{"compound": "cubic Ge₅Sb₃", "space_group": "#221", "method": "MS0", "remark": "doubtful: the cell and its end members may not have kept one structure", "enthalpy of mixing ΔH_mix with respect to pure R-3m antimony and R-3m germanium [meV/atom]": 20.09}
{"compound": "rhombohedral GeSb₃", "space_group": "#166", "method": "LDA", "remark": "doubtful: it includes the strain energy of another functional's geometry", "enthalpy of mixing ΔH_mix with respect to pure R-3m antimony and R-3m germanium [meV/atom]": 29.55}